Computed values

Crystal  Symmetry  System  Method  Remark  Result
gas-phase reaction Si(CH2tBu)Cl3 → SiCl3 + CH2tBu  -  -  CCSD(T)//PBE0-D3(BJ)  -  bond dissociation enthalpy at 298 K 378.3 kJ/mol
lone Co adatom on an Al-doped Co(0001) surface (1/4 of top-layer sites substituted)  -  -  RPBE  the added element's arrangement is assumed  distance to the nearest Co atom (at the easiest hop's saddle) 2.16 Å; height above the clean surface's outermost atom (at the easiest hop's saddle) 1.51 Å; Bader charge (at the easiest hop's saddle) -0.27 e; magnitude of its Hirshfeld spin moment (at the easiest hop's saddle) 1.98 μB
InGaZnO4 (indium gallium zinc oxide)  P2/m  V_In–Si_Ga complex, ordered rows of Ga and Zn, defect charge -2, C1 point symmetry  r2SCAN  -  mean distance from Si to 4 O neighbours (for the defect's Si) 1.653 Å; net spin moment 0 μB
CH2O2 in water  -  singlet, protonated at carboxyl O; ligand, in any protonation state: formate  ωB97M-V/SMD//B3LYP-D4 with 12 explicit outer waters  -  mean total intrinsic atomic orbital charge on the outer waters 0.03 e
a-GaZnO (Ga:Zn = 5:1)  -  Ga atom (bonded to 4 O; 2.98 Å from the defect) at an O vacancy (charge 0; the missing O was bonded to 2 Ga and 1 Zn; nearest metals Ga at 1.6 Å, Ga at 1.8 Å, Zn at 2.5 Å, Ga at 3.0 Å and Ga at 3.3 Å)  r2SCAN  such values missed their lab check; a learned potential made the glass; the sign means little, as η is near 1  quadrupole coupling C_Q of ⁷¹Ga -15.5 MHz; field-gradient asymmetry η 0.90
amorphous In-Ga-Zn oxide (In:Ga:Zn = 1:3:2)  -  O atom (bonded to 1 In, 1 Ga and 1 Zn; 3.14 Å from the defect) at an O vacancy (charge 0; the missing O was bonded to 1 In, 1 Ga and 1 Zn; nearest metals Ga at 1.4 Å, Zn at 1.6 Å, In at 2.4 Å, Ga at 3.1 Å and In at 3.4 Å)  r2SCAN  such values missed their lab check; a learned potential made the glass  quadrupole coupling C_Q of ¹⁷O 5.56 MHz; field-gradient asymmetry η 0.28
freestanding (110)-oriented tetragonal HfO2 (P42/nmc) thin film with a thickness of 8 cation layers  -  Miller indices referred to a 3.6 × 3.6 × 5.2 Å cell, 2 H2O adsorbed per 26 Å² surface cell on each side  r²SCAN on r²SCAN+rVV10 geometries  not checked against measurements; it may have no barrier to the lower form; only metastable  energy relative to the bulk monoclinic (P21/c) phase and free H2O at 0 K 89.5 meV per cation
RuCpEt(CO)2 adsorbed on bare RuO2(110)  -  molecularly adsorbed at 0.85 per nm²  vdW-DF2  the same calculation in r2SCAN+rVV10 missed its lab check  adsorption energy (negative if bound) -1.44 eV
the reaction Ru(dmpd)2* → Ru(CH3C(CH)CHC(CH2)CH3)(dmpd)* + H* on Ru(10-15)  -  dmpd: 2,4-dimethylpentadienyl  r²SCAN+rVV10//rev-vdW-DF2  this method puts whole depositions too far uphill  reaction energy (each species adsorbed separately) -1.69 eV
freestanding (011)-oriented ZrO2 thin film 8 cation layers thick, cut from the ferroelectric orthorhombic Pca2_1 phase  -  P_s along c, 1 × (OH⁻ on the + face, H⁺ on the − face) adsorbed per cell of area 38 Å²  one-shot HSE06 on r²SCAN+rVV10 orbitals and geometries  not checked against measurements  surface energy (mean of both faces, relative to the crystal and free H2O at 0 K) 1.05 J/m²; energy relative to the bulk monoclinic (P21/c) phase and free H2O at 0 K 371.9 meV per cation; energy of the crystal that it was cut from relative to the bulk monoclinic (P21/c) phase 62.4 meV per cation
w-aluminium nitride  -  N vacancy, defect charge +1, conc. 1E20 cm-3, w/o free-carrier scattering, directional avg.  HSE06 (partly with r²SCAN force constants) + T-matrix and Boltzmann transport  the same calculation in r2SCAN missed its lab check on dopants that give free carriers; the defect's scattering is probably a little low; a lower structure may have been missed; this charge state may not be the stable one  lattice thermal conductivity at 300 K (free paths limited by boundaries to 20 nm) 29.0 W/(m K); lattice thermal conductivity at 300 K (free paths limited by boundaries to 100 nm) 60.2 W/(m K); lattice thermal conductivity at 300 K (free paths limited by boundaries to 1000 nm) 109 W/(m K)
a Ge vacancy near the interface of SiO2 on Si0.75Ge0.25(001) strained to Si  -  6.3 Å into the Si0.75Ge0.25 from interface 1, at a site bonded to 1 Ge + 3 Si  HISS  one site in one model; a nearby site is lower; a lower state of another sort isn't counted; the same calculation in HSE06 missed its lab check  effective correlation energy U (charge 0) 0.30 eV